| Formula | Space group | Theory | Mean interband ε2 from 800 to 2500 nm |
|---|---|---|---|
| Sc2PtCuGa4 | Amm2 | r2SCAN | 31 |